Simulation summary

Task: estimate the DFT-PBEsol result for AsCl₆Cs [R-3m] (remark: without LO-TO splitting).
Answer: highest-frequency Γ mode without LO–TO splitting 330 cm⁻¹

Task: estimate the PET-MAD-S 1.6+D3(BJ) (machine-learned potential) result for AgAlCd₂Se₄ [I-42m] (remark: without LO-TO splitting).
Answer: highest-frequency Γ mode without LO–TO splitting 350 cm⁻¹

Q: What does DFT-PBEsol give for O₈Sr₂Zr₃ [C2/m] (remark: without LO-TO splitting)?
A: The highest-frequency Γ mode without LO–TO splitting is 637 cm⁻¹.

Task: estimate the EAM (force field) result for Al₈MoNiTa₂ [P3m1] (remark: without LO-TO splitting).
Answer: highest-frequency Γ mode without LO–TO splitting 428 cm⁻¹

Q: What does SevenNet-l3i5 (machine-learned potential) give for BaGa₅Ni₂ [Immm] (remark: without LO-TO splitting)?
A: The highest-frequency Γ mode without LO–TO splitting is 286 cm⁻¹.

Task: estimate the GAM result for Al₄As₃Ga₂Sb₃ [P3m1] (remark: without LO-TO splitting).
Answer: highest-frequency Γ mode without LO–TO splitting 330 cm⁻¹

Q: What does PET-OMAD-S (machine-learned potential) give for Al₂Ga₃N₄P [R3m] (remark: without LO-TO splitting)?
A: The highest-frequency Γ mode without LO–TO splitting is 740 cm⁻¹.

Q: What does PET-OMat-S (machine-learned potential) give for Co₃RuSi₈ [Cmmm] (remark: without LO-TO splitting)?
A: The highest-frequency Γ mode without LO–TO splitting is 346 cm⁻¹.

Q: What does PET-OMat-S (machine-learned potential) give for SrCu2SiTe4 [I222] (remark: without LO-TO splitting)?
A: The highest-frequency Γ mode without LO–TO splitting is 339 cm⁻¹.

Q: What does PET-OMat-S (machine-learned potential) give for MgScSn6 [P4/mmm] (remark: without LO-TO splitting)?
A: The highest-frequency Γ mode without LO–TO splitting is 150 cm⁻¹.

Task: estimate the DFT-PBEsol result for Pd3Zn8 [C2/m] (remark: without LO-TO splitting).
Answer: highest-frequency Γ mode without LO–TO splitting 207 cm⁻¹

Task: estimate the DFT-PBEsol result for Cl₆SnTl₂ [Fm-3m] (remark: without LO-TO splitting).
Answer: highest-frequency Γ mode without LO–TO splitting 306 cm⁻¹

Task: estimate the DFT (r2SCAN) result for CoCuAl2 [P4/mmm] (remark: without LO-TO splitting).
Answer: highest-frequency Γ mode without LO–TO splitting 396 cm⁻¹

Task: estimate the rVV10 result for C6H2F4 [P21/c] (remark: without LO-TO splitting).
Answer: highest-frequency Γ mode without LO–TO splitting 3152 cm⁻¹

Q: What does hybrid DFT (HSE06) give for CaGa2Bi2 [P63/mmc] (remark: without LO-TO splitting)?
A: The highest-frequency Γ mode without LO–TO splitting is 247 cm⁻¹.

Task: estimate the PET-OMat-S (machine-learned potential) result for V3Mn2Al [P4/mmm] (remark: without LO-TO splitting).
Answer: highest-frequency Γ mode without LO–TO splitting 342 cm⁻¹